Simulation summary

| Compound | Space group | System | Theory | Remark | Result |
|---|---|---|---|---|---|
| In2Pt | Fm-3m, cubic | - | PBEsol | not checked against measurements | ballistic conductance per area (across the (001) plane) 0.807 ×10¹⁵ S/m²; ballistic conductance per area (across the (110) plane) 0.772 ×10¹⁵ S/m²; ballistic conductance per area (across the (111) plane) 0.812 ×10¹⁵ S/m²; ballistic conductance per area (mean over all planes) 0.797 ×10¹⁵ S/m² |
| HCO* → CO* + H* on Ru(10-11) | - | - | rev-vdW-DF2 | not checked against measurements | reaction energy (each species adsorbed separately) -0.67 eV |
| adlayer of iPr-amd on Co/Si-terminated CoSi2(110) | - | 1.62 nm² cell, iPr-amd: N,N'-diisopropylacetamidinate | rev-vdW-DF2 | not checked against measurements; a forced packing, past saturation | mean formation energy per adsorbate (2.5 per nm², against CH4(g), NH3(g) and H2(g)) 6.36 eV |
| clean (111) facet of Cu | - | reaction TiBr4 → TiBr3* + Br*, 0.88 nm² cell, gas at 10 Pa | transition-state theory on optB88-vdW//r2SCAN+rVV10 | r2SCAN+rVV10 missed its lab check on sticking probabilities; a lower path may exist; a structure isn't fully relaxed; the product can fall back, so it assumes a further step that takes 1 s | log10 of the net rate per site in s⁻¹, ignoring competing reactions (150 °C) 1.1; log10 of the net rate per site in s⁻¹, ignoring competing reactions (250 °C) 0.0; log10 of the net rate per site in s⁻¹, ignoring competing reactions (350 °C) -2.0; log10 of the net rate per site in s⁻¹, ignoring competing reactions (450 °C) -3.4 |
| WCl5 on 1 ML OH-capped 4H-SiC(0001) (one OH atop each top Si) | - | coverage 1.02 per nm², intact | rev-vdW-DF2//r2SCAN+rVV10 | not checked against measurements; an idealized termination | adsorption energy (negative if bound) -0.37 eV |
| NiCl2(10-14) | - | ligand transfer Cl* + Si(CH3)3(NMe2) → NMe2* + SiCl(CH3)3, which hands NMe2 to a top Ni atom (originally bonded to 5 Cl), 1.44 nm² cell | rev-vdW-DF2//r2SCAN+rVV10 | not checked against measurements; its electronic state is in doubt | reaction energy (from the separated reactants to the adsorbed products, before desorption) 0.07 eV |
| gas-phase reaction AlCl2(iPr-amd) → AlCl2 + iPr-amd | - | iPr-amd: N,N'-diisopropylacetamidinato | ωB97M-V//PBE0-D3(BJ) | not checked against measurements | bond dissociation enthalpy at 298 K 535.0 kJ/mol; Gibbs energy of reaction at 298 K and 1 bar 475 kJ/mol; Gibbs energy of reaction at 500 K and 1 bar 431 kJ/mol; Gibbs energy of reaction at 700 K and 1 bar 388 kJ/mol |
| the gas-phase dissociative electron attachment e⁻ + ZnH(NMe2) → ZnH⁻ + NMe2 | - | - | PBE0-D3(BJ)//ωB97X-D3(BJ) | not checked against measurements | thermochemical threshold energy at 0 K 2.03 eV |
| GaN (P63mc) with Si on 1.39% of the N sites (6.1×10²⁰ cm⁻³) | - | periodic array of neutral dopants, at the undoped r2SCAN lattice, no spin-orbit coupling | r2SCAN | not checked against measurements; the valence band edge is ill-defined | calculated mean energy of the minority-spin impurity band in the gap (above the valence band edge) 0.88 eV; calculated bottom of the minority-spin impurity band in the gap (above the valence band edge) 0.65 eV; calculated top of the minority-spin impurity band in the gap (above the valence band edge) 1.05 eV; filling of the minority-spin impurity band in the gap 67 %; share on Si of the minority-spin impurity band in the gap 22 %; share on Si's neighbors of the minority-spin impurity band in the gap 27 % |
| amorphous In–Zn mixed oxide, In:Zn = 1:3 in at.% | - | - | r2SCAN | a learned potential made the glass | share of O atoms with coordination number 3 8 %; share of O atoms with coordination number 4 87 %; share of O atoms with coordination number 5 4 % |
| F-43m SiGe host with carbon incorporated at 3.7% of the germanium lattice positions (8.7×10²⁰ cm⁻³) | - | ordered alloy, periodic array of neutral dopants, at the undoped r2SCAN lattice, no spin-orbit coupling | r2SCAN | not checked against measurements | band velocity relative to the undoped band's (corrected for the array's band folding, conduction band, at the level that one electron per dopant would reach) 0.96; spectral weight kept by the unfolded band (conduction band, at the level that one electron per dopant would reach) 87 %; share of the band on C (conduction band, at the level that one electron per dopant would reach) 2.9 %; share of the band on the replaced atom before doping (conduction band, at the level that one electron per dopant would reach) 2.0 % |
| pyridine adsorbed on bare Si(100), with buckled dimers (p(2×2)) | - | coverage 0.85 per nm², intact | r2SCAN+rVV10 | - | net Bader charge on the adsorbate -0.11 e; vacuum level shift on adsorption -1.36 eV |